Calculated properties

compound; case; functional; remark; Hf 4f7/2 binding energy (referenced to the vacuum level of the adsorbate-free surface, calibrated to one measured line) [eV]
hydroxylated (-111) surface of monoclinic HfO2 with 2.3 terminal and 2.3 bridging OH groups per nm²; "surface Hf atom (bonded to 6 O, and to O of the adsorbate; 1.6 Å below the adsorbate-free surface's top heavy atom; one of 2 alike) beside intact adsorbed Si(OEt)4, adsorbed at an areal density of 0.76/nm²"; PBEsol ΔSCF on r2SCAN+rVV10 geometries; "its lab check passed, but had no case like this; its calibration, in a metal, may not carry over; less sure for a transition metal in a compound"; 20.95